A (4 0 -1)-oriented surface of monoclinic NbTeCl (space group C2/m) was studied in r2SCAN+D4, where its surface energy per unit area equals 0.3 J m⁻².
monoclinic MgSc2Si2O8 (space group P21/c) was studied in DFT (r2SCAN), where its B0 equals 117 GPa.
orthorhombic LaTi3TaN5 (space group Pmmn) was studied in DFT (PBEsol), where its magnetization M equals 0.0 Bohr magnetons per atom.
Within DFT (r2SCAN), a neutral missing Si atom (v_Si) in rhombohedral Si2AsH4 (space group R-3) (Si-rich growth conditions) is found to have an energy of formation of 0.1 eV.
Within DFT (r2SCAN), a (1 0 1)-oriented surface of monoclinic Ba2Pd3PtTl2In2 (space group Pm) is found to have a surface energy per unit area of 0.7 J m⁻².
HfTi2 (space group P6/mmm) was studied in DFT (r2SCAN), where its theoretical density equals 7.94 g cm⁻³, its E_coh per atom equals 5.28 eV/atom and its electronic density of states at the Fermi level N(EF) equals 0.568 per eV per atom.
A (1 1 4)-oriented surface of orthorhombic VW (space group Imma) was studied in DFT (r2SCAN), where its surface energy per unit area equals 3.4 J m⁻².
A (0001)-oriented surface of rhombohedral Ti5C4O2 (space group R-3m) was studied in DFT (r2SCAN), where its surface energy per unit area equals 0.0 J m⁻².
A (3 1 0)-oriented surface of cubic Zn3BeS4 (space group P-43m) was studied in r2SCAN+rVV10, where its surface energy per unit area equals 1.0 J m⁻².
Within DFT (r2SCAN), a (1 1 0)-oriented surface of cubic Ru2AlSi (space group Fm-3m) is found to have a work function of 4.8 eV.
monoclinic Nd2MgGeO6 (space group P21/c) was studied in DFT (r2SCAN), where its atomic volume equals 12 Å³/atom.
Within derived from HSE06, and from the study of self-trapping (r2SCAN, with the carrier's self-interaction removed), with any spin-orbit correction, monoclinic HfTiO4 (space group C2/c) is found to have a calculated energy gap, corrected for any spin-orbit coupling, minus the depth of the self-trapped electron state below the CBM of 3.47 eV.
TaNiGa (space group F-43m) was studied in DFT (r2SCAN), where its shear modulus of elasticity equals 102 GPa and its E equals 257 GPa.
A (1 0 -2)-oriented surface of monoclinic P2O5 (space group C2/c) was studied in DFT (r2SCAN), where its surface energy per unit area equals 0.6 J m⁻².
A (0 0 1)-oriented surface of orthorhombic ScHfSi2 (space group Amm2) was studied in DFT (r2SCAN), where its surface energy per unit area equals 1.7 J m⁻².
orthorhombic W3TeSe5 (space group Cmc21) was studied in G0W0 with spin-orbit coupling, where its calculated E_gap equals 1.3 eV.
Within r2SCAN+U, a (1 0 3)-oriented surface of tetragonal CuBe5O6 (space group P42/mmc) is found to have a surface energy per unit area of 1.9 J m⁻².
Within r2SCAN+U, Zn15Ni13Mn2O30(OH)2 (space group Cm) is found to have a shear modulus of elasticity of 76 GPa and an E of 201 GPa.
Within DFT (r2SCAN), triclinic KNa7GdGa5Ge6O24(BH4)2 (space group P1) is found to have a ΔHf of -1.7 eV/atom.
Within DFT (r2SCAN), orthorhombic ErRh3Si2 (space group Imma) (elements: metals) is found to have a lowest formation energy of an AB + BA antisite defect pair of 3.50 eV.
Sb incorporated on the Te sublattice (Sb_Te) in trigonal Na2BaTe2 (space group P-3m1) was studied in the study of a defect in HSE06 (with r2SCAN's lattice and size correction), where its HSE06 donor charge transition level below the conduction band minimum equals 2.75 eV, its HSE06 defect acceptor level above the VBM equals 1.22 eV and its HSE06 trap depth of the deepest defect level, relative to the nearest band edge equals 1.22 eV.
Within DFT (r2SCAN), cubic TiTaC (space group F-43m) is found to have a ΔHf of -0.6 eV/atom.
trigonal PbTiI6 (space group P-3m1) was studied in DD-r2SCANH with spin-orbit coupling, where its calculated E_gap equals 3.1 eV.
A (1 3 0)-oriented surface of orthorhombic NiZn2 (space group Cmcm) was studied in RPBE (remark: on (130), nearest to Ni and Zn), where its activation barrier Ea for dissociating gaseous CO2 on the surface, calculated with the RPBE functional equals 1.02 eV, its ETS for CO2 dissociation in RPBE equals 1.02 eV and its DFT-RPBE energy of side-by-side CO2 dissociation products equals 0.52 eV.
Within DFT (r2SCAN), monoclinic ErNi2B2 (space group C2/c) (remark: 4f moments left out) is found to have a magnetization M of 0.0 Bohr magnetons per atom.
triclinic Ba24In15AsP32 (space group P1) was studied in HSEsol, where its magnetization M equals 0.0 Bohr magnetons per atom.
tetragonal CuAl2PN4 (space group I-4) was studied in r2SCAN+rVV10, where its B0 equals 226 GPa.
Ir2CuGa3 (space group C2) was studied in DFT (r2SCAN), where its atomic volume equals 14 Å³/atom.
Within r2SCAN+rVV10, against HSE06's band edges, N incorporated on the O sublattice (N_O) in triclinic CuInAsO3I (space group P-1) is found to have a nitrogen acceptor depth relative to the valence band edge of 0.15 eV and a deepest defect transition level, from the nearer of the VBM and CBM of 0.15 eV.
triclinic CdCON2H4Cl2 (space group P-1) was studied in hybrid DFT (HSE06), where its calculated Eg (direct) equals 5.37 eV and its calculated band-gap energy (incl. SOC) equals 5.26 eV.
tetragonal Y3Si2N (space group P4/mbm) was studied in DFT (r2SCAN), where its calculated E_gap equals 0.0 eV.
CsTi6C4O4 (space group P21/m) was studied in DFT (r2SCAN), where its magnetization M equals 0.0 Bohr magnetons per atom.